Crystal; Symmetry; Theory; ΔHf [eV atom⁻¹]
InCaAs; P4/nmm, tetragonal; PET-OMAD-S (machine-learned potential); -0.7